crystal; system; functional; remark; result
methylated a-SiO2 representing SiOCH, with surface densities of 2.8 nm⁻² for Si-CH3 and 1.4 nm⁻² for OH; "reaction C4H11O3Si* + H2 → Si(nBu)(OH)3 + H* at a full inhibitor layer of butyltrihydroxysilane (bound by Si(nBu)(OH)3 → SiC4H11O3* + H*; 2.8 per nm²), 1.45 nm² supercell"; r2SCAN+rVV10; "this method missed its lab check on layers' densities and losses; one patch of a glass that a learned potential made; the slab may have a lower form"; "activation barrier (from the adsorbed state) 2.62 eV; transition-state energy (relative to the separated reactants) 2.52 eV; reaction energy (from the separated reactants to the adsorbed products) 1.43 eV; reaction energy (from the separated reactants to the separated products) 2.42 eV; desorption energy of the gaseous product 0.99 eV"
clean TiN(100); "reaction MoO2Cl2 → MoO2Cl* + Cl* at a full inhibitor layer of iodoethane (bound by EtI → C2H5* + I*; 1.7 per nm²), less one molecule per cell,, supercell area 1.78 nm², p_gas = 10 Pa"; transition-state theory on optB88-vdW//r2SCAN+rVV10; "not checked against measurements; an unconfirmed saddle; its electronic state is in doubt; with estimated vibrations"; "Arrhenius activation energy of the reaction from the adsorbed state (400 °C) 1.29 eV; log10 of the rate constant of the reaction from the adsorbed state in s⁻¹ (400 °C) 3.6; log10 of the reverse rate constant in s⁻¹ (400 °C) 10.2; log10 of the forward rate per site in s⁻¹, ignoring the reverse reaction (400 °C) 3.5"
non-crystalline HfO2 with 6.7 surface OH groups per square nanometer; diethylzinc adsorbed, 1.19 nm² supercell; r2SCAN+rVV10; one patch of a glass that a learned potential made; "shortest distance from the molecule's Zn to the surface's Hf 3.29 Å; net Bader charge of the adsorbed molecule -0.04 e"
bare Ru(0001); hydridodimethylaluminium adsorbed, 1.01 nm² cell; r2SCAN+rVV10; -; molecular adsorption energy (negative if bound) -2.99 eV
clean Cu(111); "hydridodimethylaluminium adsorbed on a full inhibitor layer of aniline (bound by aniline → C6H6N* + ½ H2; 5.4 per nm²), 1.48 nm² supercell"; transition-state theory on r2SCAN+rVV10; "not checked against measurements; with estimated vibrations"; "Arrhenius activation energy of molecular desorption (250 °C) 0.32 eV; log10 of the prefactor of molecular desorption in s⁻¹ (250 °C) 15.8; log10 of the rate constant of molecular desorption in s⁻¹ (150 °C) 12.0; log10 of the rate constant of molecular desorption in s⁻¹ (250 °C) 12.8"
clean W(110); "H2 adsorbed on a full inhibitor layer of benzenethiol (bound by PhSH → C6H5S* + ½ H2; 2.0 per nm²), 1.48 nm² supercell"; RPBE//r2SCAN+rVV10; r2SCAN+rVV10 missed its lab check on layers' densities and losses; molecular adsorption energy (negative if bound) 0.05 eV
Si(100)-(2×1), with one NH2 and one H on each dimer, and every NH2 on the same side of the row; "tricarbonyl(trimethylenemethane)ruthenium adsorbed on a full inhibitor layer of butanethiol (bound by BuSH + NH2* → C4H9S* + NH3; 3.4 per nm²), less one molecule per cell,, 1.18 nm² cell"; transition-state theory on optB88-vdW//r2SCAN+rVV10; "not checked against measurements; with estimated vibrations"; "Arrhenius activation energy of molecular desorption (250 °C) 0.70 eV; log10 of the rate constant of molecular desorption in s⁻¹ (150 °C) 9.1; log10 of the rate constant of molecular desorption in s⁻¹ (250 °C) 10.8; log10 of the rate constant of molecular desorption in s⁻¹ (350 °C) 11.8"
amorphous RuO2 film on Ru(0001) bearing 3.8 OH/nm² (model of the native oxide on Ru); "bis(ethylcyclopentadienyl)ruthenium adsorbed on a full inhibitor layer of acetylacetone (enol) (bound by Hacac + OH* → C5H7O2* + H2O; 2.5 per nm²), supercell area 1.57 nm², p_gas = 10 Pa"; transition-state theory on rev-vdW-DF2//r2SCAN+rVV10; "not checked against measurements; its electronic state is in doubt; one patch of a glass that a learned potential made; with estimated vibrations"; log10 of the equilibrium fractional coverage by the intact molecule, ignoring reactions (250 °C) -4.2
pristine cubic TaN(100), distorted; dichlorobis(cyclopentadienyl)hafnium adsorbed, 1.54 nm² supercell; r2SCAN+rVV10; "not checked against measurements; a structure isn't fully relaxed; its electronic state is in doubt; the ideal slab's distortion is peculiar to this cell"; molecular adsorption energy (negative if bound) -2.71 eV
w-CoO(0001) with a bridging OH density of 5.7 × 10¹⁴ cm⁻² (Co native oxide model); "reaction [C4H9S]* + Ru(tmm)(CO)3 → [C4H9S]Ru(tmm)(CO)2* + CO (Ru(tmm)(CO)3 = tricarbonyl(trimethylenemethane)ruthenium) at a full inhibitor layer of butanethiol (bound by BuSH + OH* → C4H9S* + H2O; 5.7 per nm²), 1.40 nm² supercell"; HSE06-D3(BJ)//r2SCAN+rVV10; "not checked against measurements; from a constrained structure, not a true saddle"; "transition-state energy (relative to the separated reactants) 6.14 eV; activation barrier (from the adsorbed state) 6.48 eV"
amorphous MoO3 with an OH density of 4.1 nm⁻², as a model of native Mo oxide; "reaction MoCl5 → MoCl4* + Cl* at a full inhibitor layer of (dimethylamino)trimethylsilane (bound by SiMe3(NMe2) + H* → SiC3H9* + C2H7N; 2.7 per nm²), less one molecule per cell,, supercell area 1.46 nm², p_gas = 10 Pa"; transition-state theory on optB88-vdW//r2SCAN+rVV10; "not checked against measurements; a structure isn't fully relaxed; a surface atom is drawn up, over an unknown barrier; from a constrained structure, not a true saddle; one patch of a glass that a learned potential made; the product can fall back, so it assumes a further step that takes 1 s; with estimated vibrations"; "log10 of the net rate per site in s⁻¹, ignoring competing reactions (250 °C) -5.0; log10 of the net rate per site in s⁻¹, ignoring competing reactions (400 °C) -6.9; log10 of the net rate per site in s⁻¹, ignoring competing reactions (550 °C) -8.1"
amorphous Si3N4 with 4.3 NH2 and 4.3 NH per nm²; "reaction N-H* + HfCl4 → N-HfCl3* + HCl at a full inhibitor layer of octylphosphonic acid (bound by OctPO3H2 + NH2* → PC8H18O3* + NH3; 4.3 per nm²), less one molecule per cell,, 1.16 nm² cell"; r2SCAN+rVV10; "one patch of a glass that a learned potential made; the reference layer relaxed to a lower form; the slab has a lower form"; "Bader charge of the reacting H atom at the transition state 0.43 e; Bader charge of the reacting Hf atom at the transition state 2.52 e; Bader charge of the reacting Cl atom at the transition state -0.58 e"
non-crystalline TiO2 with 4.1 surface OH groups per square nanometer; "reaction Ru(acac)2(CO)2 → RuC12H14O6* (in which its C bonds to the surface's O; Ru(acac)2(CO)2 = bis(acetylacetonato)dicarbonylruthenium), 1.46 nm² supercell"; r2SCAN+rVV10; "not checked against measurements; one patch of a glass that a learned potential made"; reaction energy (from the separated reactants to the adsorbed products) -0.59 eV
bare Pnma-NiSi(010) (b < a, c); "reaction Hf(NEtMe)4 → Hf(NEtMe)3* + NEtMe* (with further changes of bonds; Hf(NEtMe)4 = tetrakis(ethylmethylamido)hafnium), 2.26 nm² supercell"; optB88-vdW//r2SCAN+rVV10; "not checked against measurements; other bonds change too; the slab has a lower form"; reaction energy (from the separated reactants to the adsorbed products, with the surface annealed) -1.58 eV
(2×1) O adlayer at half-monolayer coverage in the threefold hollows of Mo(110), against amorphous SiO2 with an OH density of 4.1 nm⁻²; initial uptake of tetrakis(ethylmethylamido)hafnium with no inhibitor, precursor pressure of 10 Pa; transition-state theory on optB88-vdW//r2SCAN+rVV10 (no better than guessing on published processes); "r2SCAN+rVV10 missed its lab check on sticking probabilities; first steps on ideal surfaces, not a film's selectivity; one patch of a glass that a learned potential made; the slab has a lower form; this approach missed its lab check on selectivity; uptake on O-covered Mo may be too high; uptake on SiO2 may be too high"; "log10 of the uptake rate on O-covered Mo over that on SiO2 (150 °C) 0.0; log10 of the uptake rate on O-covered Mo over that on SiO2 (250 °C) 0.0; log10 of the uptake rate on O-covered Mo over that on SiO2 (350 °C) 0.0"
dimerized (100) face of Si0.5Ge0.5 (2×1 reconstruction, every dimer atom singly H-terminated); reaction Ge-H* + MoO2Cl2 → Ge-(MoO2Cl2·H)*, 1.22 nm² supercell; r2SCAN+rVV10; one random arrangement of the alloy; "length of the new H-Mo bond in the product 1.70 Å; length of the new O-Ge bond in the product 1.82 Å"